{"compound": "aluminium nitride", "system": "vacant N site adjacent to an Y atom occupying an Al lattice site (VN–YAl), charge -2, spin 1/2, about Cs symmetry, nucleus: Y with 4 N at 2.22 to 2.90 Å, part of the defect and with the most spin", "method": "r2SCAN on HSE06 geometries", "remark": "hardly checked against measurements for such a metal; the orbital term is left out, and may be large; the isotropic part lacks core polarization", "⁸⁹Y isotropic hyperfine coupling constant [MHz]": -27.3, "⁸⁹Y dipolar hyperfine coupling constant T (A∥ = A_iso + 2T) [MHz]": -12.3}
{"compound": "ordered Hf0.5Zr0.5O2", "space_group": "Pc", "system": "vacant O site adjacent to an Y atom occupying a Zr lattice site (VO–YZr), polar orthorhombic phase, Hf and Zr in alternate (001) planes, charge 0, spin 1/2, on the O site with 1 Hf and 2 Zr at a mean 2.11 Å, about C1 symmetry, nucleus: Y with 7 O at 2.20 to 3.00 Å, part of the defect, 3.82 Å from the atom with the most spin", "method": "HSE06 hybrid DFT", "remark": "the isotropic part lacks core polarization", "⁸⁹Y isotropic hyperfine coupling constant [MHz]": -71.1, "⁸⁹Y dipolar hyperfine coupling constant T (A∥ = A_iso + 2T) [MHz]": -6.10}
{"compound": "corundum (aluminium oxide)", "system": "Y atom occupying an Al lattice site adjacent to a Si atom occupying an Al lattice site (YAl–SiAl), charge 0, spin 1/2, about C3 symmetry, nucleus: Y with 6 O at 2.14 to 2.17 Å, part of the defect, 2.78 Å from the atom with the most spin", "method": "r2SCAN on HSE06 geometries", "remark": "this charge is never the stable one; the isotropic part lacks core polarization", "⁸⁹Y isotropic hyperfine coupling constant [MHz]": -2.85, "⁸⁹Y dipolar hyperfine coupling constant T (A∥ = A_iso + 2T) [MHz]": -1.53}
{"compound": "bixbyite yttrium(III) oxide", "system": "Fe atom occupying an Y lattice site (FeY), charge 0, spin 5/2, on the Y site with 6 O at a mean 2.28 Å, about S6 symmetry, nucleus: Y with 6 O at 2.24 to 2.34 Å, 3.97 Å from the atom with the most spin, mean of 6 alike", "method": "PBEsol on HSE06 geometries", "remark": "hardly checked against measurements for such a metal; the isotropic part lacks core polarization", "⁸⁹Y isotropic hyperfine coupling constant [MHz]": -0.74, "⁸⁹Y dipolar hyperfine coupling constant T (A∥ = A_iso + 2T) [MHz]": -0.14}